Calculated properties

| Crystal | System | Theory | Remark | ¹¹⁵In NMR quadrupolar coupling parameter C_Q [MHz] | EFG tensor asymmetry |
|---|---|---|---|---|---|
| In2O3 in the amorphous phase | In atom (bonded to 5 O at 2.06 to 2.47 Å), defect-free, melt-quenched sample 3 | r2SCAN | such values missed their lab check, which had only other elements; a learned potential made the glass; the sign means little, as η is near 1 | -223 | 0.94 |